When Zn substituting for Li in Li3LaNb4O12 (Im-3) (1 in 6) is calculated with SCAN+rVV10, the average DOS within approximately ±0.4 eV of the Fermi level is 0.238 states/eV per atom. When the neutral point defect V(S) in Ga2SSe2 (Cc, no. 9) (supercell of 30 atoms) is calculated with HSE06, the calculated largest energy gap near the Fermi level is 2.518 eV and the calculated electronic gap between occupied and empty levels is 2.518 eV.